Calculated properties

crystal  system  method  remark  isotropic ²⁷Al hyperfine coupling a [MHz]  axial ²⁷Al hyperfine coupling b (A∥ = a + 2b) [MHz]
2H-AlN  cadmium substitutional on aluminum (Cd_Al), charge +1, spin 1, about C1 symmetry, nucleus: Al with 4 N at 1.87 to 1.89 Å, 1.89 Å from the atom with the most spin, the higher in isotropic coupling's size of 2 such  HSE  the isotropic part lacks core polarization  -14.5  0.69